{"compound": "orthorhombic Ti3Sn", "space_group": "Pmmn, No. 59", "method": "LDA", "density of states within about 0.4 eV of the Fermi level [states/eV per atom]": 1.165}